hexagonal Ti5Co3 in P6_3/mcm, hexagonal, neutral antisite Ti on the Co sublattice, supercell size: 32 atoms, chemical potential limit: Co-rich
functional: r²SCAN
formation energy: 1.78 eV

triclinic Zr2TiPd2Ni2As4 in P1, triclinic, neutral antisite As on the Ni sublattice (site 1 of 2), 33-atom supercell, elemental reference states
functional: HSE
remark: doubtful: it includes the strain energy of another functional's geometry
formation energy: 3.14 eV

tetragonal ordered Cd0.5Zn0.5O in I-42d, tetragonal, neutral missing Zn atom, 32-atom supercell, elemental reference states
functional: GGA-PBEsol
formation energy: 5.84 eV

rhombohedral GaP in R-3m, rhombohedral, neutral H interstitial, supercell size: 28 atoms, chemical potential limit: P-rich
functional: r²SCAN
formation energy: 1.86 eV

triclinic IrRh2Al8 in P1, triclinic, neutral missing Al atom (site 6 of 8), 33-atom supercell, elemental reference states
functional: mBEEF
remark: doubtful: it includes the strain energy of another functional's geometry
formation energy: 1.57 eV

tetragonal Ca5Mg in P4/mmm, tetragonal, neutral missing Ca atom (site 3 of 3), supercell size: 24 atoms, chemical potential limit: Ca-rich
functional: HSE
remark: doubtful: it includes the strain energy of another functional's geometry
formation energy: 1.14 eV

cubic LiZrCoGe in F-43m, cubic, neutral antisite Co on the Li sublattice, 32-atom supercell, elemental reference states
functional: LDA
formation energy: 1.15 eV

tetragonal Fe2PtPdNi8 in P4/mmm, tetragonal, neutral antisite Ni on the Pt sublattice, 48-atom supercell, elemental reference states
functional: BEEF-vdW
remark: doubtful: it includes the strain energy of another functional's geometry
formation energy: -0.24 eV

hexagonal Sr2Zn2Sb2O in P6_3/mmc, hexagonal, neutral missing Sr atom (3-fold site), 42-atom supercell, elemental reference states
functional: HSE
remark: doubtful: it includes the strain energy of another functional's geometry
formation energy: 4.91 eV

monoclinic InAl7PAs7 in Cm, monoclinic, neutral H interstitial, 32-atom supercell, elemental reference states
functional: TM
remark: doubtful: it includes the strain energy of another functional's geometry
formation energy: 1.71 eV

ZnAl in P4/nmm, neutral Zn-on-Al antisite, 32-atom cell, Zn-rich
functional: GGA-PBEsol
formation energy: 0.11 eV

monoclinic CdZn5S4Se2 in Pm, monoclinic, neutral missing Zn atom (site 3 of 5), 24-atom supercell, elemental reference states
functional: LDA
remark: doubtful: it includes the strain energy of another functional's geometry
formation energy: 3.81 eV